{"formula": "silicon carbodiimide nitride", "sg": "Aea2, no. 41", "case": "point defect Zr_Si", "xc": "r²SCAN", "shortest Zr–N bond length, q = 0 [Å]": 2.03, "magnitude of the Zr displacement from its lattice site for defect charge 0 [Å]": 0.35, "shortest Zr–N bond length, q = -2 [Å]": 2.10, "magnitude of the Zr displacement from its lattice site for defect charge -2 [Å]": 0.70, "shortest Zr–N bond length, q = -3 [Å]": 2.06, "magnitude of the Zr displacement from its lattice site for defect charge -3 [Å]": 0.75}